First-principles data

formula, symmetry, system, method, result
monoclinic CaY3Pt4Zn2, "C2, #5", -, HSE06, density of states within about 0.2 eV of the Fermi level 0.434 states/eV per atom
rhombohedral Si2GeSn, "R3m, #160", 2 GPa, PBEsol, density of states within about 0.2 eV of the Fermi level 0.092 states/eV per atom
VNbC2, P-6m2, -, r2SCAN+SOC, density of states within about 0.2 eV of the Fermi level 0.565 states/eV per atom; mean Fermi velocity 4.533 10⁵ m/s
tetragonal NbPd6Ga, "P4/mmm, #123", same cell size and shape as NbNi6Ga, WC, density of states within about 0.2 eV of the Fermi level 0.175 states/eV per atom